{"formula": "a (001) superlattice of rutile TiO2 and SiO2", "case": "3 and 3 cation planes in turn, stress-free, space group Amm2", "xc": "r²SCAN+rVV10", "remark": "not checked against measurements", "average Ti–ligand bond length [Å]": 1.925, "smallest nearest-neighbor distance around Ti [Å]": 1.855, "ECoN(Ti)": 5.7, "maximum atomic displacement of Ti relative to its ideal position [Å]": 0.24, "average Si–ligand bond length [Å]": 1.795, "smallest nearest-neighbor distance around Si [Å]": 1.762}
{"formula": "anatase cell of 8 TiO₂ units in which magnesium replaces 1 of the titanium atoms and fluorine replaces 2 of the oxygen atoms", "case": "energetically most favorable arrangement found, stress-free monoclinic cell (Cm)", "xc": "r²SCAN+rVV10", "remark": "not checked against measurements", "average Ti–ligand bond length [Å]": 1.934, "ECoN(Ti)": 5.7, "average Mg–ligand bond length [Å]": 2.005, "ECoN(Mg)": 5.8}
{"formula": "anatase polymorph of TiO₂ with 1 Al and 1 Ta incorporated substitutionally at Ti sites for every 16 formula units", "case": "lowest-energy config. found, stress = 0, s.g. Pmm2", "xc": "r²SCAN+rVV10", "remark": "not checked against measurements", "average Ti–ligand bond length [Å]": 1.944, "ECoN(Ti)": 5.9, "average Al–ligand bond length [Å]": 1.911, "ECoN(Al)": 6, "average Ta–ligand bond length [Å]": 1.968, "ECoN(Ta)": 6}
{"formula": "α-PbO₂-type TiO₂ co-doped with 1 Ga on Ti sites and 1 Cl on O sites in 8 formula units", "case": "most stable configuration found, fully relaxed cell, P1 symmetry", "xc": "r²SCAN+rVV10", "remark": "not checked against measurements; the α-PbO2-type cell's phonons weren't tested", "average Ti–ligand bond length [Å]": 1.924, "ECoN(Ti)": 4.9, "average Ga–ligand bond length [Å]": 1.966, "ECoN(Ga)": 5.4}
{"formula": "rutile TiO2 with 2 Y for Ti and 1 W for Ti in 8 formula units", "case": "lowest arrangement found, stress-free, space group Imm2", "xc": "r²SCAN+rVV10", "remark": "not checked against measurements", "average Ti–ligand bond length [Å]": 1.923, "smallest nearest-neighbor distance around Ti [Å]": 1.786, "ECoN(Ti)": 5.1, "maximum atomic displacement of Ti relative to its ideal position [Å]": 0.41, "average W–ligand bond length [Å]": 1.810, "smallest nearest-neighbor distance around W [Å]": 1.768}
{"formula": "In-doped rutile TiO₂ with 2 In replacing Ti and 1 O vacancy per 8 formula units", "case": "energetically preferred among the configurations studied, mechanically free, space group No. 44 (Imm2)", "xc": "r²SCAN+rVV10", "remark": "not checked against measurements", "average Ti–ligand bond length [Å]": 1.912, "smallest nearest-neighbor distance around Ti [Å]": 1.764, "ECoN(Ti)": 5.1, "maximum atomic displacement of Ti relative to its ideal position [Å]": 0.43, "average In–ligand bond length [Å]": 2.152, "smallest nearest-neighbor distance around In [Å]": 2.136}
{"formula": "rutile (110) TiO₂/HfO₂ SL", "case": "layers alternately 2 and 1 cation planes thick, unstressed cell, SG P1̄", "xc": "r²SCAN+rVV10", "remark": "not checked against measurements; the rutile cell can't hold a distortion that may lower it", "average Ti–ligand bond length [Å]": 1.951, "smallest nearest-neighbor distance around Ti [Å]": 1.826, "ECoN(Ti)": 5.3, "maximum atomic displacement of Ti relative to its ideal position [Å]": 0.23, "average Hf–ligand bond length [Å]": 2.047, "smallest nearest-neighbor distance around Hf [Å]": 2.024}
{"formula": "anatase TiO2 with 1 Ca for Ti and 2 interstitial H in 16 formula units", "case": "lowest arrangement found, stress-free, space group C2", "xc": "r²SCAN+rVV10", "remark": "not checked against measurements", "average Ti–ligand bond length [Å]": 1.941, "smallest nearest-neighbor distance around Ti [Å]": 1.821, "ECoN(Ti)": 5.7, "maximum atomic displacement of Ti relative to its ideal position [Å]": 0.14, "average Ca–ligand bond length [Å]": 2.239, "smallest nearest-neighbor distance around Ca [Å]": 2.214}
{"formula": "anatase TiO2 with 1 Nd for Ti and 1 Ta for Ti in 8 formula units", "case": "lowest arrangement found, stress-free, space group P1", "xc": "r²SCAN+rVV10", "remark": "not checked against measurements", "average Ti–ligand bond length [Å]": 1.938, "smallest nearest-neighbor distance around Ti [Å]": 1.781, "ECoN(Ti)": 5.6, "maximum atomic displacement of Ti relative to its ideal position [Å]": 0.37, "average Nd–ligand bond length [Å]": 2.314, "smallest nearest-neighbor distance around Nd [Å]": 2.228}
{"formula": "rutile (101) TiO₂/GeO₂ SL", "case": "layers alternately 1 and 1 cation planes thick, unstressed cell, SG P21/c", "xc": "r²SCAN+rVV10", "remark": "not checked against measurements", "average Ti–ligand bond length [Å]": 1.951, "smallest nearest-neighbor distance around Ti [Å]": 1.934, "ECoN(Ti)": 6, "maximum atomic displacement of Ti relative to its ideal position [Å]": 0.00, "average Ge–ligand bond length [Å]": 1.896, "smallest nearest-neighbor distance around Ge [Å]": 1.875}
{"formula": "calcium-doped TiO₂ anatase (1 Ca in place of titanium and 1 vacant oxygen site in 16 formula units)", "case": "lowest-energy configuration found, zero stress, space group Pm", "xc": "r²SCAN+rVV10", "remark": "not checked against measurements", "average Ti–ligand bond length [Å]": 1.933, "ECoN(Ti)": 5.7, "average Ca–ligand bond length [Å]": 2.238, "ECoN(Ca)": 5.4}
{"formula": "TiO₂ in the rutile structure with Ce occupying 1 of the Ti sites in 8 formula units", "case": "stress-free, space group Cm", "xc": "r²SCAN+rVV10", "remark": "not checked against measurements; its symmetry isn't settled", "average Ti–ligand bond length [Å]": 1.942, "smallest nearest-neighbor distance around Ti [Å]": 1.828, "ECoN(Ti)": 5.5, "maximum atomic displacement of Ti relative to its ideal position [Å]": 0.27, "average Ce–ligand bond length [Å]": 2.198, "smallest nearest-neighbor distance around Ce [Å]": 2.161}